{"compound": "Y2SiGe", "space_group": "Amm2", "method": "rev-vdW-DF2", "remark": "doubtful: it includes the strain energy of another functional's geometry", "energy of mixing from YSi and YGe in the Cmcm structure [meV/atom]": 9.949}